When an isolated system of one neutral boron atom and one neutral germanium atom (lowest electronic state found, classical scattering by the repulsive part of the potential, by centre-of-mass energy) is calculated with scalar-relativistic PBE0 (remark: not checked against measurements), the momentum-transfer cross section at 100 eV is 2.07 Å², the momentum-transfer cross section at 300 eV is 1.11 Å², the momentum-transfer cross section at 1000 eV is 0.502 Å² and the momentum-transfer cross section at 3000 eV is 0.199 Å².

We ran scalar-relativistic MP2 on an isolated pair of neutral Mn and Fe atoms (lowest electronic state found, classical scattering by the repulsive part of the potential, by centre-of-mass energy) (remark: not checked against measurements; less sure, as one determinant describes the pair poorly; far from CCSD(T), as second order isn't enough) and found that its momentum-transfer cross section at 100 eV is 2.83 Å², its momentum-transfer cross section at 300 eV is 1.82 Å², its momentum-transfer cross section at 1000 eV is 1.01 Å² and its momentum-transfer cross section at 3000 eV is 0.531 Å².

When an isolated pair of neutral N and Ba atoms (lowest electronic state found, classical scattering by the repulsive part of the potential, by centre-of-mass energy) is calculated with scalar-relativistic CCSD(T) (remark: not checked against measurements), the momentum-transfer cross section at 100 eV is 3.10 Å², the momentum-transfer cross section at 300 eV is 1.84 Å² and the momentum-transfer cross section at 1000 eV is 0.876 Å².

When an isolated pair of neutral Cl and Sc atoms (lowest electronic state found, classical scattering by the repulsive part of the potential, by centre-of-mass energy) is calculated with scalar-relativistic ωB97M-V (remark: not checked against measurements), the momentum-transfer cross section at 100 eV is 3.41 Å², the momentum-transfer cross section at 300 eV is 1.98 Å², the momentum-transfer cross section at 1000 eV is 0.911 Å² and the momentum-transfer cross section at 3000 eV is 0.399 Å².

When an isolated system of one neutral selenium atom and one neutral rubidium atom (lowest electronic state found, classical scattering by the repulsive part of the potential, by centre-of-mass energy) is calculated with scalar-relativistic r2SCAN (remark: not checked against measurements), the momentum-transfer cross section at 100 eV is 4.67 Å², the momentum-transfer cross section at 300 eV is 2.80 Å², the momentum-transfer cross section at 1000 eV is 1.47 Å² and the momentum-transfer cross section at 3000 eV is 0.774 Å².

We ran scalar-relativistic PBE0 on an isolated system of one neutral copper atom and one neutral molybdenum atom (lowest electronic state found, classical scattering by the repulsive part of the potential, by centre-of-mass energy) (remark: not checked against measurements) and found that its momentum-transfer cross section at 100 eV is 3.90 Å², its momentum-transfer cross section at 300 eV is 2.45 Å², its momentum-transfer cross section at 1000 eV is 1.38 Å² and its momentum-transfer cross section at 3000 eV is 0.749 Å².

When an isolated system of one neutral zinc atom and one neutral iridium atom (lowest electronic state found, classical scattering by the repulsive part of the potential, by centre-of-mass energy) is calculated with scalar-relativistic MP2 (remark: not checked against measurements; less sure, as one determinant describes the pair poorly), the momentum-transfer cross section at 100 eV is 4.44 Å².

When an isolated system of one neutral aluminum atom and one neutral iron atom (lowest electronic state found, classical scattering by the repulsive part of the potential, by centre-of-mass energy) is calculated with scalar-relativistic ωB97M-V (remark: not checked against measurements), the momentum-transfer cross section at 100 eV is 2.88 Å², the momentum-transfer cross section at 300 eV is 1.70 Å², the momentum-transfer cross section at 1000 eV is 0.799 Å² and the momentum-transfer cross section at 3000 eV is 0.365 Å².

When an isolated system of one neutral krypton atom and one neutral iridium atom (lowest electronic state found, classical scattering by the repulsive part of the potential, by centre-of-mass energy) is calculated with scalar-relativistic MP2 (remark: not checked against measurements; less sure, as one determinant describes the pair poorly), the momentum-transfer cross section at 100 eV is 4.94 Å², the momentum-transfer cross section at 300 eV is 3.25 Å², the momentum-transfer cross section at 1000 eV is 1.86 Å² and the momentum-transfer cross section at 3000 eV is 1.02 Å².

We ran scalar-relativistic CCSD(T) on an isolated system of two neutral niobium atoms (lowest electronic state found, classical scattering by the repulsive part of the potential, by centre-of-mass energy) (remark: not checked against measurements) and found that its momentum-transfer cross section at 100 eV is 4.44 Å², its momentum-transfer cross section at 300 eV is 2.99 Å² and its momentum-transfer cross section at 1000 eV is 1.71 Å².

When an isolated system of one neutral copper atom and one neutral palladium atom (lowest electronic state found, classical scattering by the repulsive part of the potential, by centre-of-mass energy) is calculated with scalar-relativistic r2SCAN (remark: not checked against measurements), the momentum-transfer cross section at 100 eV is 4.08 Å², the momentum-transfer cross section at 300 eV is 2.58 Å², the momentum-transfer cross section at 1000 eV is 1.42 Å² and the momentum-transfer cross section at 3000 eV is 0.780 Å².

We ran scalar-relativistic MP2 on an isolated system of one neutral bromine atom and one neutral iodine atom (lowest electronic state found, classical scattering by the repulsive part of the potential, by centre-of-mass energy) (remark: not checked against measurements) and found that its momentum-transfer cross section at 100 eV is 5.33 Å² and its momentum-transfer cross section at 300 eV is 3.30 Å².